First-principles data

When BeSc2SiO6 in P2_1/c is calculated with HSE, the calculated band gap is 6.53 eV.